DFT results

When FeMn4 (space group I4/m) is calculated with TM (remark: not the ground state; doubtful), the volume is 10 Å³/atom.
When TaW3Mo4 (space group Pmm2) is calculated with r2SCAN, the volume is 16 Å³/atom.
When Sc2CO (space group R-3m) is calculated with BEEF-vdW, the volume is 14 Å³/atom.
We ran MS-B86bl on TiCuZnGa (space group Pmmm) and found that its volume is 14 Å³/atom.
When Mg2AuZn3 (space group R-3m) is calculated with SCAN+rVV10, the volume is 16 Å³/atom.
We ran HSE06 on CaCo2B2O (space group I4/mmm) and found that its volume is 10 Å³/atom.
When Ni2AgZn (space group Fm-3m) (at 16 gigapascals) is calculated with WC, the volume is 12 Å³/atom.
When NbPdCu4 (space group F-43m) is calculated with r2SCAN, the volume is 13 Å³/atom.
When LaNiON (space group Pmmm) is calculated with r2SCAN, the volume is 13 Å³/atom.
When RbKAu2SeS (space group Amm2) is calculated with PBEsol+D3, the volume is 28 Å³/atom.
When CuHg2TlTe4 (space group Cm) is calculated with LDA, the volume is 32 Å³/atom.
When KNa4Cl5 (space group R-3m) is calculated with r²SCAN+SOC, the volume is 24 Å³/atom.